{"compound": "gaseous YCl2(NEtMe)", "system": "name: dichloro(ethylmethylamido)yttrium", "method": "ωB97X-D3(BJ)", "distance between the central Y atom and a coordinating Cl atom [Å]": 2.471, "interatomic distance d(Y-N) [Å]": 2.102, "angle between two Y–Cl bonds [°]": 122, "Cl-Y-N bond angle (min.) [°]": 116, "∠(Cl–Y–N)_max [°]": 121}
{"compound": "gaseous YCl2(NEt2)", "method": "PBE0-D3(BJ)", "distance from the central Y to the ligand Cl atom [Å]": 2.471, "distance from the central Y to the ligand N atom [Å]": 2.111, "intrinsic atomic orbital charge on the central Y [e]": 1.27, "central-atom Y charge from Bader charge analysis [e]": 2.12}